DFT results

missing O atom with 2 F atoms added, near the boundary of amorphous SiO2 on amorphous InGaZnO4, d_int = 5.6 Å (in a-SiO2, from interface #1)
functional: hybrid DFT (HSE06)
remark: one site in one model; not checked against measurements
binding energy (positive if bound) relative to 2 separate atoms of interstitial F 3.8 Å into the amorphous SiO2, Fermi level at mid-gap of amorphous InGaZnO4: 2.71 eV
binding energy, positive = bound, referenced to 2 separate F interstitial atoms 3.8 Å into the amorphous SiO2, at EF = EC(a-InGaZnO4): 2.58 eV